| Formula | Symmetry | Case | Method | Remark | Result |
|---|---|---|---|---|---|
| tetragonal Zr<sub>2</sub>Si (dizirconium silicide) | I4/mcm, #140 | atomic site-swapping disorder, S<sub>LRO</sub> = 0.74, versus 1 for the ordered crystal and 0 for random site occupancy | PBEsol | - | calculated density 6.07 g/cc; relative volume difference from the pristine crystal with the same number of sites (uncertain by 0.5 percentage points or more) 1.6 % |
| trigonal Ta<sub>2</sub>N (ditantalum nitride) | P-3m1, #164 | ruthenium atoms randomly occupying tantalum lattice sites, Ta-site fraction 18%, overall site fraction 12.1/100 | PBEsol | - | calculated density 14.8 g/cc; relative volume difference from the pristine crystal with the same number of sites (uncertain by 0.5 percentage points or more) -2.0 % |
| solid Bi(C5H9O)3 (C5H9O has SMILES CC(C)=CC[O-]) | - | molecules joined by long bonds, space group P21/c, 4 formula units per primitive cell | rev-vdW-DF2 | the crystal's bond lengths may be wrong, to judge by measurements | crystal density 1.791 g/cc; cell edge length parallel to the unique axis 6.891 angstrom |
| cubic NiAl (nickel monoaluminide) | Pm-3m, #221 | rhenium atoms randomly occupying nickel lattice sites, Ni-site fraction 24%, overall site fraction 11.8/100 | PBEsol | - | calculated density 7.76 g/cc; relative volume difference from the pristine crystal with the same number of sites (uncertain by 0.5 percentage points or more) 6.1 % |
| solid Fe2(iPr-amd)4 | - | crystal of discrete molecules packed in C2/c, 2 f.u. in the primitive cell | rev-vdW-DF2 | - | crystal density 1.219 g/cc; cell edge length parallel to the unique axis 9.560 angstrom |
| amorphous Al<sub>2</sub>La (a-Al<sub>2</sub>La) | - | melt-quench model | PBEsol | a learned potential made the glass | mass density ρ 4.48 g/cc; volume change from the Fd-3m crystal with as many atoms (uncertain by 0.5 points or more) 9.3 % |
| cubic Cu (copper) | Fm-3m, #225 | molybdenum atoms randomly occupying copper lattice sites, 2.9 per 100 host sites, ferromagnetic initial configuration | PBEsol | relaxed without spin | calculated density 9.35 g/cc; relative volume difference from the pristine crystal with the same number of sites (uncertain by 0.5 percentage points or more) 1.6 % |
| hexagonal Ru (ruthenium) | P6<sub>3</sub>/mmc, #194 | tin atoms randomly occupying ruthenium lattice sites, 12.0 defects per 100 lattice sites | PBEsol | - | calculated density 12.2 g/cc; relative volume difference from the pristine crystal with the same number of sites (uncertain by 0.5 percentage points or more) 5.7 % |
| amorphous Ru<sub>30</sub>Si<sub>45</sub>N<sub>25</sub> (a-Ru<sub>30</sub>Si<sub>45</sub>N<sub>25</sub>) | - | melt-quench model | PBEsol | a learned potential made the glass | mass density ρ 6.03 g/cc |
| solid In2(C4H11OSi)2(CH2SiMe3)4 (C4H11OSi has SMILES C[Si](C)(C)C[O-], CH2SiMe3 has SMILES C[Si](C)(C)[CH2-]) | - | hypothetical molecular crystal, P-1, primitive cell containing 2 f.u., structure prototype: the Ga analog | rev-vdW-DF2 | - | crystal density 1.307 g/cc; lowest Γ-point optical phonon wavenumber 25 1/cm |
| tetragonal P42/nmc ZrO<sub>2</sub> with Y and W substituting 6.25% and 3.12% of the cations, respectively | - | fully relaxed Zr<sub>29</sub>Y<sub>2</sub>WO<sub>64</sub> supercell, one special quasi-random structure | r²SCAN+rVV10 | - | theoretical density 6.186 g/cc; effective polar vibrational mode frequency 234 1/cm |
| solid Ce2(OtBu)8 | - | crystal of discrete molecules packed in P21/c, 2 f.u. in the primitive cell | rev-vdW-DF2 | - | crystal density 1.357 g/cc; cell edge length parallel to the unique axis 21.308 angstrom; lowest Γ-point optical phonon wavenumber 15 1/cm |